The Cu_{Sn}^{0} defect (site 2 of 2) in Pd12CuSn3 (P4/mmm) (32-atom cell, chemical potentials of the pure elements) was studied in GGA-PBEsol, where its defect formation enthalpy ΔH_f equals 2.0 eV.
A neutral Sn vacancy (site 3 of 3) in AuCu6Sn5 (P-6m2) (36-atom cell, from the pure elements) was studied in r²SCAN, where its defect formation enthalpy ΔH_f equals 1.6 eV.
The V_{Sr}^{0} defect in Sr2Au4AlSn3 (P-4m2) (30-atom cell, chemical potentials of the pure elements) was studied in WC (remark: doubtful: it includes the strain energy of another functional's geometry), where its defect formation enthalpy ΔH_f equals 3.9 eV.
Within vdW-DF3-opt2, the Rh_{i}^{0} defect in La4Rh3 (I-43d) (Rh-rich environment, 28 atoms per supercell) (remark: doubtful: it includes the strain energy of another functional's geometry) is found to have a defect formation enthalpy ΔH_f of 0.2 eV.